{"formula": "amorphous TiO2 with one added Y atom", "case": "q = +3 e, averaged over the simulation cells", "xc": "r2SCAN+rVV10 on r2SCAN geometries", "remark": "not checked against measurements; a learned potential made the glass; a lower path may be missing", "overall barrier to travel 10 Å from the most stable position [eV]": 3.25}
{"formula": "the gas-phase oxidative addition Ir(C2H4)(acac) + CH3OH → IrH(C2H4)(CH3O)(acac)", "case": "acac: acetylacetonate", "xc": "transition-state theory with Eckart tunneling on PBE0-D3(BJ)//ωB97X-D3(BJ)", "remark": "the same calculation in ωB97M-V missed its lab check on rates; overstated, as the saddle lies below the reactants; may be far slower at low pressure", "log10 of the bimolecular rate constant in cm³/(molecule·s) at 100 °C (high-pressure limit)": -9.4, "log10 of the bimolecular rate constant in cm³/(molecule·s) at 200 °C (high-pressure limit)": -9.6, "log10 of the bimolecular rate constant in cm³/(molecule·s) at 300 °C (high-pressure limit)": -10.3, "log10 of the bimolecular rate constant in cm³/(molecule·s) at 400 °C (high-pressure limit)": -10.9}
{"formula": "Ge(100)-2×1 with both atoms of every dimer capped by a single H", "case": "reaction Ge-H* + GaMe3 → Ge-GaMe2* + CH4 (ligand exchange on a hydrogen-ended surface), surface supercell of 1.28 nm²", "xc": "r2SCAN+rVV10", "formed Ga-Ge bond length in the final state (FS) [angstrom]": 2.45}
{"formula": "W", "sg": "Pm-3n", "case": "Cl interstitial (Cl(i)), Cl2 partial pressure of 1 bar, provided no compound precipitates", "xc": "r2SCAN+rVV10 on rescaled r2SCAN geometries", "remark": "not checked against measurements", "log10 of the chlorine solubility (atoms per host atom) at 100 °C": -89.4, "log10 of the chlorine solubility (atoms per host atom) at 400 °C": -51.9, "log10 of the chlorine solubility (atoms per host atom) at 800 °C": -34.4}
{"formula": "As-vacancy defect close to the HfO2-on-GaAs(001) interface (GaAs termination: Ga)", "case": "7.6 Å from interface 1 toward the GaAs bulk, top cation-terminated (001) GaAs/HfO2 boundary, bonds to 4 Ga", "xc": "hybrid DFT (HSE06)", "remark": "one site in one model; a metastable level; the defect moves or rebonds away from this site; includes a wider rearrangement of the stack; this method missed its lab check; includes rebonding", "position of the vertical -2 → -3 level above the top of the valence band of GaAs [eV]": 1.51, "reorganisation energy released in charge state -3 after vertical charge transition from -2 [eV]": 0.62, "position of the vertical -3 → -2 level above the top of the valence band of GaAs [eV]": 0.60, "reorganisation energy released in charge state -2 after vertical charge transition from -3 [eV]": 0.28, "offset ΔQ of the potential energy minima in the configuration coordinate diagram, -2/-3 [amu^½ Å]": 27.8}
{"formula": "4H-SiC", "case": "Ga substituting for Si neighboring vanadium substituting for Si, global-minimum configuration found for each charge state", "xc": "DFT (r2SCAN)", "remark": "the pair may not be bound; not checked against measurements", "trap level E_t − E_v (-1/-2) [eV]": 2.35, "pressure dependence of the (-1/-2) level above E_V, d(E_T − E_V)/dP [meV/GPa]": 15, "pressure coefficient of E_C − ε(-1/-2) [meV/GPa]": -13}
{"formula": "nitrogen- and fluorine-codoped monoclinic HfO2, space group P21/c, with N on 3.12% and F on 3.12% of anion sites", "case": "unstrained Hf32O60N2F2 supercell", "xc": "r2SCAN+rVV10", "remark": "not checked against measurements", "relative energy (polar Pca2_1 phase = 0) [meV per formula unit]": -51.4}
{"formula": "interstitial H in amorphous In-W oxide (In:W = 14:1)", "case": "156-atom sample no. 2", "xc": "DFT (r2SCAN)", "remark": "a learned potential made the glass; not checked against measurements; the RPA puts such levels lower in energy", "+1/-1 charge-state transition level measured downward from the CBM (each charge at its preferred site, non-hydride configurations excluded at -1) [eV]": -0.99}
{"formula": "polar orthorhombic HfO2", "sg": "Pca2_1", "case": "N substituting for O neighboring Sr substituting for Hf (N(O)–Sr(Hf)), charge +2, at a 3-fold site of O, C1 symmetry, local vibrational mode: the 2nd highest of 2, an asymmetric O-N-O stretch", "xc": "DFT (r2SCAN)", "fractional contribution of the defect's nitrogen atom to the kinetic energy of the mode": 0.57, "fractional contribution to the kinetic energy of the mode from one oxygen atom located 1.37 Å from the defect nitrogen": 0.29, "fractional contribution to the kinetic energy of the mode from one oxygen atom located 1.35 Å from the defect nitrogen": 0.12}
{"formula": "Pca2₁ ZrO2 with an uncompensated oxygen-vacancy concentration of 1.56% of the O sublattice", "case": "(111) film at -2% biaxial strain, Zr32O63 cell, lowest unconstrained path found for polarization reversal in 32 formula units", "xc": "r2SCAN+rVV10", "remark": "not checked against measurements; a path that begins at a vacancy wasn't tried", "polarization reversal barrier [meV per formula unit]": 25.0}
{"formula": "C", "sg": "Fd-3m", "case": "B on C's site next to Ge on C's site, charge 0, spin 1/2, about C3v symmetry, nucleus: Ge with 3 C at 1.78 Å and 1 B at 1.86 Å, part of the defect, 1.86 Å from the atom with the most spin", "xc": "DD-PBE0 on HSE06 geometries", "remark": "the isotropic part lacks core polarization", "isotropic component of the germanium-73 hyperfine tensor [MHz]": -49.3, "⁷³Ge axial hyperfine parameter b (defined by A∥ = a + 2b) [MHz]": -22.9}
{"formula": "tungstenite (WS2)", "sg": "P6_3/mmc", "case": "C substituting for S neighboring C substituting for S (C(S)–C(S)), 2H polytype, at the measured lattice, charge 0, D3h symmetry, local vibrational mode: the 4th highest of 5, shared by the defect's C and C", "xc": "DFT (r2SCAN)", "proportion of the vibrational mode's kinetic energy carried by the other atom of the defect's C pair": 0.45, "fractional contribution of one of the defect's two carbon atoms to the kinetic energy of the mode": 0.45, "kinetic energy fraction of the mode localised on the largest contributor of the 3 W neighbours at 2.03 Å from the defect C": 0.02, "kinetic energy fraction of the mode localized on the 2nd largest contributor of the 3 W neighbors at 2.03 Å from the defect C": 0.02, "kinetic energy fraction of the mode localised on the 3rd largest contributor of the 3 W neighbours at 2.03 Å from the defect C": 0.02, "vibration angle from the c-axis for the other defect C atom [deg]": 0}
{"formula": "amorphous La2Si2O7 with one added Ir atom", "case": "charge state q = +2, electron chemical potential at midgap, average over the cells' most stable sites", "xc": "HSE06 on r2SCAN geometries", "remark": "not checked against measurements; a learned potential made the glass", "E_sol (ref. free Ir atom) [eV]": -3.29}
{"formula": "Ti at the Ir(111)/α-Al2O3(0001) coincidence interface with Al-terminated α-Al2O3", "case": "solute at its lowest-energy site, one per 0.77 nm², with Al2O3 strained -1.1% and -1.1% to fit a 3:1 surface-cell match at 30° rotation", "xc": "DFT (r2SCAN)", "remark": "an idealized interface, with no sites tried inside the Al2O3", "shortest Ti-Ir distance from the solute [angstrom]": 2.63, "net atomic charge of the Ti solute (Bader) [e]": 1.63, "Voronoi volume of the Ti solute [Å^3]": 13.7}
{"formula": "sigma-9 (221)[1-10] symmetric tilt grain boundary in bcc Mo containing Mn", "case": "1 solute atom per 0.89 nm²", "xc": "DFT (r2SCAN)", "remark": "this method missed its lab check", "lowest segregation energy, referenced to a substitutional site in bulk Mo (negative values favour segregation) [eV]": -0.90}
{"formula": "single F atom inserted into amorphous Ti37Al27C36", "case": "ensemble average over cells, tunneling effects ignored", "xc": "PBEsol + harmonic transition-state theory on rescaled r2SCAN geometries and vibrations", "remark": "not checked against measurements; a site's energy may be too low, if the glass itself settled; a cell of the glass isn't fully settled; the settled glass's own saddles weren't calculated, which makes the barrier unsure; a most stable site has a host atom moved to another place, and a lower one may have been missed; the glass itself settled at a site, which makes this unsure; for H in metallic glasses such barriers are mostly above the measured ones; a learned potential made the glass; may be off by several orders of magnitude", "log₁₀ D (D in m²/s) at 25 °C": -32.3, "log₁₀ D (D in m²/s) at 100 °C": -27.2, "log₁₀ D (D in m²/s) at 400 °C": -18.1}